Simulation summary

## diamond cubic Si (Fd-3m), B on Si's site next to interstitial Cr, charge +1, spin 2, about Cs symmetry, nucleus: Si with 1 B at 2.19 Å, 3 Si at 2.38 to 2.45 Å and 1 Cr at 2.61 Å, 2.61 Å from the atom with the most spin
DFT-HSE06 results
∫(ρ↑ − ρ↓) dV over the atom's Voronoi cell: 0.036 electrons
net s-electron spin within the atom's projector augmented-wave sphere: -0.001 electrons
l = 1 component of the spin population in the atom's PAW sphere: 0.006 electrons

## Si-Si bond oxidation by peracetic acid in water (Si cluster model SiH(SiH₃)₂-SiH₃), 3 further explicit waters, etchant at 1 mol/L, one-step oxidation
PBE0-D3(BJ)/SMD//B3LYP-D4 results
remark: this method missed its lab check
Gibbs free energy of association of the separated reactants into the reactant complex at 25 °C: 19.3 kJ mol⁻¹
Gibbs energy of the transition state relative to the separated reactants (2 Si-O bonds form, Si-Si breaks, O-O breaks and 2 H transfers, 25 °C): 95.0 kJ/mol
ΔG of the product complex vs. separated reactants (25 °C): -429.5 kJ mol⁻¹